Simulation summary

HCl(a) → Cl(a) + H(a) dissociation step on the Hf/N-terminated HfN(100) facet by optB88-vdW//rev-vdW-DF2 (remark: the same calculation in rev-vdW-DF2 missed its lab check; probably too high; no saddle, as the path falls straight to the products; a reactant or product has no intact minimum) → highest energy on the proposed pathway, relative to the vapour-phase reactant -0.48 eV